Simulation summary

PBEsol gives YPtGe3 [I4mm] a mean density of states in a window of roughly ±0.2 eV centred on E$_{F}$ of 0.298 states/eV per atom, a ħω_p (directional average) of 4.597 eV, a Drude plasma frequency for light polarized in the basal plane of 5.269 eV, an unscreened plasma frequency along c of 2.804 eV, a direction-averaged ρλ of 19.15 10⁻¹⁶ Ω m² and an in-plane ρλ product of 15.13 10⁻¹⁶ Ω m².

r²SCAN+rVV10 gives intermetallic Sr$_{3}$Zn [P4/mmm, tetragonal] a mean density of states in a window of roughly ±0.2 eV centred on E$_{F}$ of 0.921 states/eV per atom and an average band velocity magnitude at E$_{F}$ of 3.583 10⁵ m/s.

PBEsol predicts that intermetallic VNi$_{6}$In [P4/mmm, tetragonal] has a mean density of states in a window of roughly ±0.2 eV centred on E$_{F}$ of 0.331 states/eV per atom, a Hill-averaged shear modulus G$_{H}$ of 99.73 GPa, a Young's modulus (Voigt–Reuss–Hill average) of 257.7 GPa, a stiffness matrix element C11 of 301.7 GPa, a stiffness matrix element C12 of 161.1 GPa and a stiffness matrix element C13 of 160.2 GPa.

PBEsol gives the titanium zirconium silicide TiZr$_{2}$Si$_{2}$ [P4/mbm, tetragonal] (in the TiTa$_{2}$Si$_{2}$ lattice) a mean density of states in a window of roughly ±0.2 eV centred on E$_{F}$ of 0.872 states/eV per atom.

LDA gives TiSn$_{3}$S$_{2}$Se$_{3}$ [P3m1, trigonal] a mean density of states in a window of roughly ±0.2 eV centred on E$_{F}$ of 0.435 states/eV per atom.

WC gives intermetallic LaSc$_{2}$Ga$_{3}$ [P4/mmm, tetragonal] ((001) plane strained biaxially by +1.6%, remaining dimensions unchanged) a mean density of states in a window of roughly ±0.2 eV centred on E$_{F}$ of 0.545 states/eV per atom.

HSE03+SOC gives the tantalum niobium antimonide Ta$_{2}$NbSb [P4$_{2}$/mmc, tetragonal] a mean density of states in a window of roughly ±0.2 eV centred on E$_{F}$ of 0.261 states/eV per atom.

PBEsol predicts that the hafnium platinum germanide HfPt$_{2}$Ge$_{3}$ [Pm, monoclinic] has a mean density of states in a window of roughly ±0.2 eV centred on E$_{F}$ of 0.522 states/eV per atom, a Hill-averaged shear modulus G$_{H}$ of 13.10 GPa, a Young's modulus (Voigt–Reuss–Hill average) of 37.75 GPa, a ħω_p (directional average) of 3.365 eV, a direction-averaged ρλ of 19.31 10⁻¹⁶ Ω m² and a Poisson's ratio (Voigt–Reuss–Hill average) of 0.441.

TM predicts that intermetallic LaTa$_{2}$Ir$_{2}$ [I4/mmm, tetragonal] has a mean density of states in a window of roughly ±0.2 eV centred on E$_{F}$ of 0.642 states/eV per atom.

r2SCAN gives bcc V (initial space group R-3m) a mean density of states in a window of roughly ±0.2 eV centred on E$_{F}$ of 1.702 states/eV per atom, an average band velocity magnitude at E$_{F}$ of 4.092 10⁵ m/s, a Hill-averaged shear modulus G$_{H}$ of 33.90 GPa, a Young's modulus (Voigt–Reuss–Hill average) of 96.09 GPa, a stiffness matrix element C11 of 282.4 GPa and a stiffness matrix element C12 of 149.8 GPa. In experiments on it, the shear modulus is 46.4 GPa, the Young's modulus is 127 GPa, the C11 is 228.7 GPa (cubic, single crystal, 300 K) and the C12 is 118.7 GPa (single crystal, 298 K, adiabatic).

LDA predicts that Cr$_{2}$TaSiC$_{4}$ [P3m1, trigonal] (under 4.5 GPa) has a mean density of states in a window of roughly ±0.2 eV centred on E$_{F}$ of 0.668 states/eV per atom, a spin polarisation near the Fermi level of 39.23 % and a largest atomic spin magnetic moment of 1.006 μB.

rev-vdW-DF2 gives the titanium gallium nitride Ti$_{2}$GaN [R-3m, rhombohedral] a mean density of states in a window of roughly ±0.2 eV centred on E$_{F}$ of 0.434 states/eV per atom and an average band velocity magnitude at E$_{F}$ of 3.227 10⁵ m/s.

AM05 gives intermetallic Ni$_{3}$Sn [P6$_{3}$/mmc, hexagonal] a mean density of states in a window of roughly ±0.2 eV centred on E$_{F}$ of 0.579 states/eV per atom.

optB86b-vdW gives ordered Zr$_{0.25}$Ti$_{0.75}$Sb$_{0.5}$P$_{0.5}$ [P3m1, trigonal] a mean density of states in a window of roughly ±0.2 eV centred on E$_{F}$ of 0.338 states/eV per atom.

HISS predicts that AlMoSiN [P63mc] has a mean density of states in a window of roughly ±0.2 eV centred on E$_{F}$ of 0.307 states/eV per atom.

HISS predicts that the molybdenum silicide Mo$_{2}$Si [I4/mmm, tetragonal] has a mean density of states in a window of roughly ±0.2 eV centred on E$_{F}$ of 0.474 states/eV per atom and an average band velocity magnitude at E$_{F}$ of 5.493 10⁵ m/s.

HSE06 predicts that the nickel silicide NiSi$_{2}$ [Fm-3m, cubic] ((111) plane strained biaxially by +3.6%, remaining dimensions unchanged) has a mean density of states in a window of roughly ±0.2 eV centred on E$_{F}$ of 0.256 states/eV per atom, an average band velocity magnitude at E$_{F}$ of 7.934 10⁵ m/s, an elastic strain energy of 37.10 meV per atom and a mean in-plane stress σ$_{∥}$ (positive = tensile) of 11.82 GPa.

SCAN gives intermetallic Ti$_{2}$Nb$_{2}$Ru [I4/mmm, tetragonal] a mean density of states in a window of roughly ±0.2 eV centred on E$_{F}$ of 1.017 states/eV per atom.

SCAN+rVV10 predicts that intermetallic Al$_{2}$Y [I4/mmm, tetragonal] has a mean density of states in a window of roughly ±0.2 eV centred on E$_{F}$ of 0.699 states/eV per atom.

SCAN predicts that ordered Sr$_{0.5}$Ca$_{0.5}$Ir$_{2}$Ge$_{2}$ [Cmmm, orthorhombic] ((001) biaxial strain, ε = +0.5%) has a mean density of states in a window of roughly ±0.2 eV centred on E$_{F}$ of 0.244 states/eV per atom, an elastic strain energy of 0.703 meV per atom and a mean in-plane stress σ$_{∥}$ (positive = tensile) of 1.295 GPa.

v2-sregTM predicts that Ge$_{5}$C$_{3}$ [Cm, monoclinic] ((001) biaxial strain, ε = -1%) has a mean density of states in a window of roughly ±0.2 eV centred on E$_{F}$ of 0.116 states/eV per atom.

HSE06 predicts that Cu [Fm-3m] (-1% uniaxial strain along [110]) has a mean density of states in a window of roughly ±0.2 eV centred on E$_{F}$ of 0.223 states/eV per atom and an average band velocity magnitude at E$_{F}$ of 14.53 10⁵ m/s.

PBEsol gives intermetallic Ba$_{2}$IrCu [R3m, rhombohedral] ((0001) biaxial strain, ε = -1.5%) a mean density of states in a window of roughly ±0.2 eV centred on E$_{F}$ of 0.509 states/eV per atom, an elastic strain energy of 5.134 meV per atom and a mean in-plane stress σ$_{∥}$ (positive = tensile) of -1.661 GPa.

rMS-RPBEl gives the nickel copper telluride NiCuTe [F-43m, cubic] ((001) biaxial strain, ε = -2%) a mean density of states in a window of roughly ±0.2 eV centred on E$_{F}$ of 0.492 states/eV per atom, an average band velocity magnitude at E$_{F}$ of 6.084 10⁵ m/s, an elastic strain energy of 4.575 meV per atom and a mean in-plane stress σ$_{∥}$ (positive = tensile) of -1.698 GPa.

r2SCAN predicts that Ni2SnSb [P-6m2] (+2.4% biaxial strain in the (0001) plane, other dimensions held) has a mean density of states in a window of roughly ±0.2 eV centred on E$_{F}$ of 0.501 states/eV per atom, an average band velocity magnitude at E$_{F}$ of 6.567 10⁵ m/s, a ħω_p (directional average) of 6.172 eV, a Drude plasma frequency for light polarized in the basal plane of 6.833 eV, an unscreened plasma frequency along c of 4.573 eV and a direction-averaged ρλ of 10.04 10⁻¹⁶ Ω m².

r2SCAN gives intermetallic TaNb$_{2}$Mo$_{5}$ [I4/mmm, tetragonal] ((001) biaxial strain, ε = -1%) a mean density of states in a window of roughly ±0.2 eV centred on E$_{F}$ of 0.513 states/eV per atom, an elastic strain energy of 4.718 meV per atom and a mean in-plane stress σ$_{∥}$ (positive = tensile) of -4.707 GPa.

r2SCAN gives the tantalum niobium vanadium nitride Ta$_{2}$NbVN$_{4}$ [Pmm2, orthorhombic] a mean density of states in a window of roughly ±0.2 eV centred on E$_{F}$ of 0.059 states/eV per atom.

PBEsol gives intermetallic MgAu$_{2}$Al [P4/mmm, tetragonal] a mean density of states in a window of roughly ±0.2 eV centred on E$_{F}$ of 0.259 states/eV per atom, an average band velocity magnitude at E$_{F}$ of 12.25 10⁵ m/s, a Hill-averaged shear modulus G$_{H}$ of 31.88 GPa, a Young's modulus (Voigt–Reuss–Hill average) of 87.61 GPa, a stiffness matrix element C11 of 182.0 GPa and a stiffness matrix element C12 of 63.77 GPa.

HISS gives IrNiRu$_{2}$Sr$_{2}$As$_{4}$ [C222, orthorhombic] ((010) biaxial strain, ε = -3.6%) a mean density of states in a window of roughly ±0.2 eV centred on E$_{F}$ of 0.274 states/eV per atom, an elastic strain energy of 36.03 meV per atom and a mean in-plane stress σ$_{∥}$ (positive = tensile) of -8.592 GPa.

LDA gives the lanthanum nickel germanide La$_{2}$Ni$_{3}$Ge [P-6m2, hexagonal] a mean density of states in a window of roughly ±0.2 eV centred on E$_{F}$ of 0.648 states/eV per atom.

HSE12s predicts that SrPt2Al [R-3m] has a mean density of states in a window of roughly ±0.2 eV centred on E$_{F}$ of 0.335 states/eV per atom and an average band velocity magnitude at E$_{F}$ of 7.159 10⁵ m/s.

r2SCAN gives Ta5Mo [C2/m] a mean density of states in a window of roughly ±0.2 eV centred on E$_{F}$ of 0.990 states/eV per atom.